DFT results

[r²SCAN+rVV10] Sn2GeAs4 [C2/m]: density = 5.41 g cm⁻³, E_compound − E_competing phases = 38 meV atom⁻¹, cohesive energy Ec = 3.36 eV atom⁻¹